Simulation summary

| Crystal | Symmetry | Case | Functional | Remark | Result |
|---|---|---|---|---|---|
| aqueous Si-O scission with the H3PO4/H3O⁺ pair as the etchant (SiF3-OSi(OH)3 cluster for SiO2) | - | associative route in 1 M pre-associated etchant with 3 extra explicit solvent waters | ωB97M-V/SMD//B3LYP-D4 | this method missed its lab check; a structure keeps a stray imaginary mode; the vibrations don't confirm a saddle | E_elec(TS3, H transfer) − ΣE_elec(isolated reactants) -39.4 kJ/mol |
| silanol-terminated SiO2 (α-cristobalite, (101) face) with 4.9 single ≡Si–OH sites per nm² | - | C atom (in C9H24N3O3Zr; bonded to 3 H and N; one of 3 alike) of the adsorbed product of the step O-Zr(NEtMe)3* + O3 → O-Zr(NEtMe)2(NMeCHMe-OOOH)* (earlier: Zr(NEtMe)4 binds at O-H and loses NEtMe as HNEtMe), adsorbate coverage of 0.61 per nm² | HSE06 ΔSCF on r2SCAN+rVV10 geometries | not checked against measurements; the product may have lower forms | C 1s core-level binding-energy shift relative to C bonded to 3 H and N in gaseous Zr(NEtMe)4, averaged over 4 such atoms -0.09 eV |
| abstraction reaction Sn(CH3)4 + NH2 → Sn(CH2)(CH3)3 + NH3 in the gas phase | - | - | ωB97M-V//ωB97X-D3(BJ) | - | ΔH_rxn at 298 K -17.4 kJ/mol; Gibbs free energy of the products relative to the reactants at 100 °C and 1 bar -29.2 kJ/mol; Gibbs free energy of the products relative to the reactants at 200 °C and 1 bar -32.3 kJ/mol; Gibbs free energy of the products relative to the reactants at 300 °C and 1 bar -35.4 kJ/mol; Gibbs free energy of the products relative to the reactants at 400 °C and 1 bar -38.5 kJ/mol |
| hydroxylated anatase TiO2(001) at a terminal OH coverage of 4.7 nm⁻² | - | Ti atom (in I3Ti; bonded to 3 I, and to 2 O of the surface) of the adsorbed product of the step O-H* + TiI4 → O-TiI3* + HI, adsorbate coverage of 0.78 per nm² | r2SCAN ΔSCF on r2SCAN+rVV10 geometries | its lab check passed, but had no case like this; the real surface's full reconstruction is left out; its calibration, in a metal, may not carry over; the product may have lower forms; less sure for a transition metal in a compound | EB(Ti 2p3/2) (adsorbate-free surface E_vac = 0, calibrated to one experimental line) 462.35 eV |
| reaction Si2H6* → 2 SiH3* on Ru/Si-terminated CsCl-type RuSi(110) precovered with 3.1 PF3 per nm² | - | 0.97 nm² surface supercell | harmonic transition-state theory on RPBE//rev-vdW-DF2 | an adsorbate has partly split; it may split as it lands; the barrier may be too low, as DFT didn't follow the whole path | base-10 logarithm of the forward reaction rate constant in s⁻¹ at 200 °C 3.1; base-10 logarithm of the forward reaction rate constant in s⁻¹ at 300 °C 4.8; base-10 logarithm of the forward reaction rate constant in s⁻¹ at 400 °C 5.9 |
| clean silver (111) surface | - | ordered monolayer of the alcohol C10H5F17O (R-OH → RO* + ½ H2, R = 1H,1H,2H,2H-perfluorodecyl), molecules packed at 3.47 per nm², 1 to a cell | rev-vdW-DF2 | this kind of calculation missed its lab check; such changes were mostly too negative | work function shift relative to the uncoated surface 1.25 eV |
| reaction Al(CH3CH(CH2)CH3)2* + ZrBr4* → Al(CH3CH(CH2)CH3)2Br* + ZrBr3* on Al-terminated D023-ZrAl3(110) | - | - | RPBE//rev-vdW-DF2 | further bonds break past the saddle | activation barrier with respect to the separately adsorbed reactants 0.68 eV |
| inward H diffusion at the FM Co(0001) surface | - | inward hop of the weakest-bound adsorbed H (10.5 nm⁻², 5/cell) from its most stable surface site to the most stable site ≤2.15 Å under the surface, other adatoms remaining on top, no tunneling | r2SCAN+rVV10 + harmonic transition-state theory on rescaled rev-vdW-DF2 geometries and vibrations | not checked against measurements | base-10 logarithm of the rate constant in s⁻¹ at 200 °C 3.7; base-10 logarithm of the rate constant in s⁻¹ at 300 °C 5.3; base-10 logarithm of the rate constant in s⁻¹ at 400 °C 6.5 |
| gas-phase dissociative ionization e⁻ + MnCp(CO)2(PF3) → MnCp(CO)(PF3) + CO⁺ + 2 e⁻ | - | - | r2SCAN-D4//ωB97X-D3(BJ) | not checked against measurements; the double hybrid and the other functionals disagree; a ground state's spin is unsure | 0 K thermochemical limit for the reaction 16.40 eV |
| amorphous Ga-Zn-O with Ga:Zn = 2:1 | - | Zn atom (bonded to 4 O; 2.93 Å from the defect) at an O vacancy (charge +2; the missing O was bonded to 3 Ga; nearest metals Ga at 2.1 Å, Ga at 2.1 Å, Ga at 2.6 Å, Ga at 2.8 Å and Zn at 2.9 Å) | r2SCAN | not checked against measurements; a learned potential made the glass; without the cell's charged background, about 0.2 eV higher per unit of positive charge; with the core hole its sign may differ | Zn 1s XPS binding energy shift (initial-state approximation) referenced to the mean of all Zn sites in the defect-free film -0.54 eV; defect-induced initial-state shift in the Zn 1s binding energy of the same atom 0.05 eV |
| α-aluminium oxide | #167 | pair made of a Zn dopant on an Al site and the H interstitial, M_tot = 1 μ_B at q = +1, M_tot = 0 μ_B at q = 0 | HSE06 | such values missed their lab check | free-to-bound emission linewidth at 0 K (electron capture in charge state +1) 0.75 eV |
| pristine Mo(110) | - | band of the bend of CH bonded to two C and Ru (mixed with the bend of CH bonded to two C and two Mo; the 6th highest in wavenumber of 6 such; 4 modes per cell) at the reacting site after the step RuCp2 → Ru(C5H5)* + C5H5*, 1.1 nm² supercell | r2SCAN+rVV10 | the product may have lower forms | contribution of the assigned motion to the band 67 % |
| alpha-germanium monoselenide | - | O interstitial | DD-RSH-CAM | a lower state may be missing; a charge may not be stable; this method missed its lab check | charge-state transition level (2−/0) under the CBM 0.22 eV |
| h-boron nitride | #194 | pair made of a B-on-N antisite defect and the H interstitial, at the measured lattice, charge 0, spin 1/2, about Cs symmetry, nucleus: B with 3 N at 1.44 to 1.45 Å, 3.96 Å from the atom with the most spin, mean of 2 alike | PBEsol on HSE06 geometries | - | isotropic hyperfine parameter a for ¹¹B 8.05 MHz; axial part b of the boron-11 hyperfine tensor (where A∥ = a + 2b) 1.37 MHz; ¹¹B quadrupolar coupling constant CQ 3.41 MHz; Voronoi spin population of the atom 0.008 electrons |
| ferroelectric orthorhombic hafnium dioxide | - | pair made of a La dopant on a Hf site and a Ta dopant on a Hf site, charge +1, spin 1/2, about C1 symmetry, nucleus: Hf with 7 O at 2.00 to 2.32 Å, 2.08 Å from the atom with the most spin | HSE06 | a lower, rearranged state exists; the electron may be partly the host's own; the isotropic part lacks core polarization | ¹⁷⁷Hf Fermi contact hyperfine interaction -24.5 MHz; dipolar ¹⁷⁷Hf hyperfine coupling constant T (A∥ = a_iso + 2T) -1.05 MHz |
| HfSiO4 | I41/amd | B on Si's site next to a vacancy of O, charge 0, spin 1/2, about Cs symmetry, nucleus: Si with 4 O at 1.62 to 1.63 Å, 3.6 Å from the atom with the most spin | r2SCAN on HSE06 geometries | - | Voronoi spin population of the atom 0.003 electrons |
| elementary step HCHO* → CH2* + O* on the Rh(111) surface precovered by 2.5 Me-amd nm⁻² | - | 1.57 nm² cell, Me-amd: N,N'-dimethylacetamidinate | optB88-vdW//rev-vdW-DF2 | the same calculation in rev-vdW-DF2 missed its lab check on clean surfaces' barriers; the clean surface's cell may differ in width | change in transition-state energy from the clean surface, with both energies relative to the gas -0.05 eV |
| gallium(III) nitride | #186 | lattice Ga atom given an initial recoil energy, WZ, 4 bonds to N, 192-atom cell, 0 K, knock-on ≈3° off [10-10], 59° from head-on with a bonded atom, impact parameter b = 0.6 Å to N 3.7 Å ahead | r2SCAN molecular dynamics | - | peak kinetic energy of the most energetic secondary recoil for a primary recoil of 11.9 eV 2.5 eV; peak kinetic energy of the most energetic secondary recoil for a primary recoil of 14.3 eV 2.6 eV; peak kinetic energy of the most energetic secondary recoil for a primary recoil of 17.2 eV 2.4 eV; peak kinetic energy of the most energetic secondary recoil for a primary recoil of 20.6 eV 2.8 eV; peak kinetic energy of the most energetic secondary recoil for a primary recoil of 24.8 eV 3.5 eV; peak kinetic energy of the most energetic secondary recoil for a primary recoil of 29.7 eV 4.2 eV |
| hexagonal lanthanum(III) oxide | - | vanadium dopant on a La site, M_tot = 0 μ_B at q = +2, M_tot = 1 μ_B at q = +1 | HSE06 + one-dimensional multiphonon theory | the host also self-traps holes; such values missed their lab check badly, and real capture can be far faster | hole trapping cross-section at 300 K, direct multiphonon mechanism, trap charge +1 before capture 1.5e-19 cm²; hole trapping cross-section at 150 K, direct multiphonon mechanism, trap charge +1 before capture 7.1e-21 cm²; hole trapping cross-section at 450 K, direct multiphonon mechanism, trap charge +1 before capture 1.1e-18 cm²; hole capture coefficient Cp at 300 K by direct multiphonon capture, initial charge state +1 1.1e-12 cm³/s; activation energy of the hole capture cross section near 300 K for charge state +1 0.13 eV |
| wurtzite AlN co-doped with Mg (16.7% of cation sites) and Si (16.7% of cation sites) | - | (0001) film, 0% biaxial strain, Al32Mg8Si8N48 SQS cell, homogeneous polarization switching via the h-BN-like structure | LDA | not checked against measurements | switching barrier Eb 400.7 meV per formula unit; energy of the switched state relative to the initial state, with the dopant sites unchanged 0.6 meV per formula unit; half of the polarisation reversal 2P_s along the c-axis 135.5 μC cm⁻² |
| (10-14)-oriented MnCl2 surface | - | reaction Mn(CF3COO)* + Cl* → Mn vacancy + MnCl(CF3COO)(g) at a top Mn atom (originally bonded to 5 Cl), surface unit cell of 1.58 nm² | HSE06-D3(BJ)//r2SCAN+rVV10 | not checked against measurements | energy cost of releasing the etch product from the surface into the gas phase 2.97 eV |
| gaseous B(OiPr)2 | - | name: diisopropoxoboron | binary-encounter-Bethe (BEB) theory on G0W0 levels//ωB97X-D3(BJ) | this method missed its lab check | maximum total electron-impact ionization cross section 22.4 Å² |
| the gas-phase ligand exchange PtF6 + SiH(CH3)3 → PtHF5 + SiF(CH3)3 | - | - | ωB97X-D3(BJ) | a species has a lower, rearranged form | length of the new platinum–hydrogen bond in the first reaction product 1.54 Å; Pt-H Mayer BO (bond formed, product 1) 0.87; net atomic charge of Pt in the first product by Hirshfeld partitioning 0.90 e |
| S-substitutional Ti in freestanding ML 1T-HfS2 | - | - | rev-vdW-DF2 | depends on the cell's size; the same atoms are lower as another defect; not checked against measurements | ΔHf (q = 0) from hcp Ti and α-S 4.51 eV |
| FeF3(01-12) at its fivefold site | - | reaction Fe* + 3 F* + 2 Al(CH3)3(g) → Fe vacancy + FeF(CH3)2(g) + 2 AlF(CH3)2(g) at a top Fe atom (originally bonded to 5 F), surface unit cell of 1.33 nm² | ωB97M-V//r2SCAN+rVV10 | r2SCAN+rVV10 missed its lab check on which materials etch | energy of the overall reaction per atom removed 3.15 eV |
| bare Pd(111) surface | - | C atom (bonded to 3 H and O) of intact adsorbed MeOH, adsorbate coverage of 0.95 per nm² | r2SCAN+rVV10 | - | shortest C–H bond length 1.09 Å; largest bonded C–H distance 1.10 Å; length of the C–O bond 1.44 Å; vertical position with respect to the top non-H surface atom prior to adsorption 3.0 Å |
| H-terminated Si(100)-(2×1) with one H per dimer atom | - | reaction Si-H* + Ti(C5Me5)(OMe)3 → Si-Ti(C5Me5)(OMe)2* + MeOH (ligand exchange on a hydrogen-ended surface), 1.18 nm² surface cell | transition-state theory on r2SCAN+rVV10 | not checked against measurements; the products lie above the transition state; the saddle may be that of another motion | log10(k/s⁻¹) from the adsorbed state at 100 °C -4.6; log10(k/s⁻¹) from the adsorbed state at 200 °C -1.0; log10(k/s⁻¹) from the adsorbed state at 300 °C 1.4; log10(k/s⁻¹) from the adsorbed state at 400 °C 3.1 |
| amorphous TiSi2O6 | - | reaction Ti-O + NH3 → Ti-NH2 + H-O of one molecule with one Ti-O bond, at one 1.82 Å bond picked for a low transition state, with the attacked Ti bonded to 4 O, and the leaving O to 2 Ti at an angle of 131° to the bond | rev-vdW-DF2 on r2SCAN+rVV10 geometries | the same calculation in r2SCAN+rVV10 missed its lab check on reaction energies; a learned potential made the glass; other bonds change too; the search is unsure in glasses with a metal | ΔE_rxn (vs. free molecule + empty glass, negative = favourable) -0.11 eV |
| wet-chemical scission of the organosilicate low-k model compound Si(CH3)(OH)2–OSi(OH)3 at its Si–O bond by HF combined with HCl in aqueous medium | - | associative route in 1 M pre-associated etchant with 3 extra explicit solvent waters | LC-ωPBE-D3(BJ)/SMD//B3LYP-D4 | this method missed its lab check | Gibbs free energy barrier at 25 °C (largest rise from the reactants or any preceding minimum) 48.5 kJ/mol; log10 of the reaction rate per bond in 1/s from the Eyring equation at 25 °C with the preassociated etchant complex at 1 M 4.3 |
| aqueous complexation of [Zr(OH)2(H2O)6]²⁺ by C2H4O3 yielding [Zr(C2H3O3)(OH)(H2O)5]²⁺ + 2 H2O | - | ligand, in any protonation state: glycolate | PBE0-D3(BJ)/SMD//B3LYP-D4 with 12 explicit outer waters | not checked against measurements, and ωB97M-V/SMD's mean absolute error on binding constants is 2.5 log units | decadic logarithm of Keq at 25 °C 8.9 |
| α-In2Se3-type monolayer of AlInTe3 (Te-Al-Te-In-Te from the bottom) | - | polarization-flipped form with the fourfold metal on top, at the lattice of the polar form with the fourfold metal at the bottom | HSE06 on r2SCAN+rVV10 geometries | not checked against measurements | computed E_gap 1.62 eV |
| amorphous In-Zn-O with In:Zn = 1:5 | - | Zn atom (bonded to 4 O and 1 H; to 4 O without the defect; 1.79 Å from the defect) at an O vacancy with one H 2.3 Å away (charge -1; as H on metal; the missing O was bonded to 1 In and 4 Zn; the metals nearest to the vacant site are Zn at 1.5 Å, Zn at 1.7 Å, Zn at 2.0 Å, Zn at 2.4 Å and In at 2.4 Å) | r2SCAN | such values missed their lab check; a learned potential made the glass; it may ionize in a larger cell; metals trap two of the electrons, and in HSE06 such forms are almost never as stable as charge +1 | C_Q(⁶⁷Zn) 16.5 MHz; quadrupole asymmetry parameter η 0.82 |